Q: What does DD-r2SCAN give for Al replacing Sc (Al<sub>Sc</sub>) in cubic O<sub>3</sub>Sc<sub>2</sub> (Ia-3) (in its lowest form at each charge) (remark: not checked against measurements)?
A: The relaxation volume in charge state +1 with the Fermi level at the valence band maximum is -6.0 Å³ and the Ω<sub>rel</sub> for q = +1 with E<sub>F</sub> at the conduction-band minimum is -4.7 Å³.

Task: estimate the RPBE result for Sb replacing Ru (Sb<sub>Ru</sub>) in B2 AlRu (Pm-3m) (remark: not checked against measurements).
Answer: elastic dipole P, with P<sub>ij</sub> = P δ<sub>ij</sub> (positive for expansion of the host) 11.8 eV

Q: What does ωB97M-V/SMD//B3LYP-D4 with no outer waters give for the aqueous conversion of [MnF4(H2O)2]⁻ (octahedral, quintet) to [MnF4(H2O)]⁻ (square pyramidal, quintet) (balanced by liquid water) (remark: not checked against measurements)?
A: The standard free energy change ΔG° at 25 °C is 5.7 kJ mol⁻¹.

Task: estimate the r2SCAN+rVV10 result for the reaction Si-H + HCl → Si-Cl + H2 of one molecule with one Si-H bond in hydrogenated amorphous SiC with 42 atomic percent hydrogen (simulated as Si<sub>40</sub>C<sub>44</sub>H<sub>60</sub>) (at one 1.49 Å bond picked for a low transition state, with the attacked Si bonded to 1 H and 3 C, and the leaving H to 1 Si, before the molecule comes) (remark: the glass is a bond-switching model).
Answer: net atomic charge on the attacked Si (Bader) 2.72 e and q<sub>Bader</sub>(leaving H) -0.67 e

Task: estimate the LAK on r2SCAN geometries result for a Ga atom (bonded to 4 O; 3.65 Å from the defect) at an O vacancy holding one H (charge -1; as H on metal; the missing O was bonded to 3 Ga; nearest metals Ga at 2.1 Å, Ga at 2.2 Å, Ga at 2.3 Å, Ga at 3.1 Å and Ga at 3.7 Å) in amorphous In-Ga mixed oxide with a molar In-to-Ga ratio of 1:5 (remark: such values missed their lab check; a learned potential made the glass; metals trap two of the electrons, and in HSE06 such forms are almost never as stable as charge +1; includes a lasting rearrangement of the glass).
Answer: ⁷¹Ga NMR quadrupolar coupling parameter C_Q -16.8 MHz

Q: What does DFT (r2SCAN) give for Si (Fd-3m) (in tension along [221], other stresses relaxed)?
A: The elastic strain energy per atom under a tensile strain of 15% is 206.0 meV atom⁻¹, the elastic strain energy per atom under a tensile strain of 17.5% is 266.6 meV atom⁻¹, the elastic strain energy per atom under a tensile strain of 20% is 330.0 meV atom⁻¹, the elastic strain energy per atom under a tensile strain of 22.5% is 394.2 meV atom⁻¹, the elastic strain energy per atom under a tensile strain of 25% is 457.9 meV atom⁻¹ and the elastic strain energy per atom under a tensile strain of 27.5% is 513.2 meV atom⁻¹.

Task: estimate the r2SCAN+rVV10 result for the band of the O-H stretch of weakly hydrogen-bonded OH bonded to Si (one mode per cell) at the reacting site after the step O-H* + HfCp(NMe2)3 → O-Hf(C5H5)(NMe2)2* + HNMe2 on α-cristobalite SiO2(101) with 4.9 single silanols per nm² (1.6 nm² cell) (remark: the product may have lower forms).
Answer: average bond length for the stretching mode 0.967 Å, Cartesian force constant of the bonded pair projected onto the bond axis 47.8 eV/Å² and hydrogen-bonding distance r(H···O) 2.32 Å

Task: estimate the hybrid DFT (HSE06) result for a complex of hydrogen with a Si dangling bond (back-bonded to 2 Si + 1 O) in the near-interface region of HfO<sub>2</sub> on Si(001) (0.5 Å into the Si from interface 1, the upper (001) face of Si against HfO2) (remark: one site in one model; a lower structure may be missing; this method missed its lab check).
Answer: energy released on trapping interstitial hydrogen from 7.9 Å inside the silicon (positive if bound, Fermi energy at the silicon valence band top) 1.87 eV, binding energy E<sub>B</sub> (reference: H interstitial 7.9 Å into the Si, E<sub>F</sub> = (E<sub>C</sub> + E<sub>V</sub>)/2 in Si, positive means bound) 2.73 eV and binding energy relative to interstitial H at a depth of 7.9 Å in the Si (positive if bound) with the Fermi level at the Si conduction band minimum 2.55 eV

Task: estimate the ωB97M-V/C-PCM//B3LYP-D4 result for the aqueous cleavage of the Ge-F bond of [GeF5-F]²⁻ by water (3 further explicit waters, in pure water, dissociative path) (remark: this method missed its lab check; continuum solvation is poor at so high a charge).
Answer: overall free-energy barrier ΔG‡ (25 °C, largest climb from the reactants or any earlier minimum) 99.8 kJ mol⁻¹ and lg(k/s⁻¹) per bond from Eyring theory in pure H2O at 25 °C -4.7

Q: What does PBEsol on r2SCAN geometries give for an extra Ru atom in amorphous Si3N4 (charge +4, Fermi level at mid-gap, mean over cells' lowest sites) (remark: not checked against measurements; a learned potential made the glass; charge or spin leaves the guest in some cells; the guest binds to a flaw of the glass in some cells; an electronic state is unsure)?
A: The solution energy relative to bulk Ru is 7.90 eV and the insertion energy relative to an isolated Ru atom is 0.13 eV.

Q: What does CCSD(T)//PBE0-D3(BJ) give for the gas-phase reaction MoOF3 → MoF3 + O (remark: not checked against measurements)?
A: The enthalpy of reaction at 298 K is 579.2 kJ mol⁻¹.

Task: estimate the PBE0-D3(BJ)//ωB97X-D3(BJ) result for the gas-phase dissociative ionization e⁻ + ZnEtBr → ZnBr⁺ + C2H5 + 2 e⁻ (remark: not checked against measurements).
Answer: thermochemical threshold E<sub>th</sub>(0 K) 11.49 eV